When the complex formed by a zirconium-for-aluminum substitution and an aluminum vacancy defect in AlN (charge 0, spin 1, about Cs symmetry, nucleus: N with 4 Al at 1.88 to 1.90 Å, 2.91 Å from the atom with the most spin, mean of 2 alike) is calculated with DD-PBE0 on HSE06 geometries, the isotropic hyperfine parameter A_iso of ¹⁴N is 1.86 MHz, the ¹⁴N anisotropic hyperfine constant b (A∥ = a + 2b) is 0.98 MHz, the ¹⁴N quadrupole coupling constant e²qQ/h is -0.06 MHz and the net spin within the atom's Voronoi cell is 0.033 electrons.